Calculated properties

r2SCAN+SOC run on MgZn3Te4 in I-42m finished: S (undoped, 900 K) = -557 μV/K
HSE06 hybrid DFT run on benitoite-type BaSi₄O₉, O 1s XPS peak finished: electron binding energy with the valence band edge Ev taken as zero = 528.10 eV